DFT results

At the transition-state theory on ωB97M-V//r2SCAN+rVV10 level, bis(ethylcyclopentadienyl)ruthenium adsorbed on a full inhibitor layer of (diethylamino)trimethylsilane (bound by SiMe3(NEt2) + H* → SiC3H9* + C4H11N; 0.7 per nm²) on methylated a-SiO₂ slab modeling SiOCH, bearing 2.8 Si-CH₃ groups and 1.4 OH groups per nm² (1.45 nm² surface unit cell) (remark: not checked against measurements; one patch of a glass that a learned potential made; the slab may have a lower form; with estimated vibrations) shows a Arrhenius activation energy of molecular desorption (250 °C) of 0.76 eV, a log10 of the rate constant of molecular desorption in s⁻¹ (150 °C) of 9.2, a log10 of the rate constant of molecular desorption in s⁻¹ (250 °C) of 10.9 and a log10 of the rate constant of molecular desorption in s⁻¹ (350 °C) of 12.1.
At the transition-state theory on r2SCAN+rVV10 level, bis(cyclopentadienyl)dimethylhafnium adsorbed on amorphous Si₃N₄ film surface with NH₂ and NH site densities of 4.3 and 4.3 nm⁻², respectively (1.16 nm² surface unit cell) (remark: not checked against measurements; one patch of a glass that a learned potential made; the slab has a lower form) shows a Arrhenius activation energy of molecular desorption (250 °C) of 0.75 eV, a log10 of the prefactor of molecular desorption in s⁻¹ (250 °C) of 17.7, a log10 of the rate constant of molecular desorption in s⁻¹ (150 °C) of 8.7, a log10 of the rate constant of molecular desorption in s⁻¹ (250 °C) of 10.4, a log10 of the rate constant of molecular desorption in s⁻¹ (350 °C) of 11.6 and a log10 of the rate constant of molecular desorption in s⁻¹ (450 °C) of 12.4.